Computed values

With DFT (r2SCAN), we obtain for the Σ7 (321)[-111] symmetric tilt grain boundary in fcc Au (pulled along its normal at 0 K with the lateral lattice held, 44-site bicrystal 5.1 Å across at its narrowest with boundaries 12 Å apart, 450 eV cutoff, strain counted from the clean bicrystal's length) a distance between the Au-Au neighbours that the load stretches most (at 0% strain) of 3.00 Å, a maximum void radius (center to nearest nucleus) at 0% strain of 2.3 Å, a maximum void radius (center to nearest nucleus) at 18% strain of 2.9 Å and a largest lateral slip between neighbouring atoms (at 18% strain) of 2.0 Å.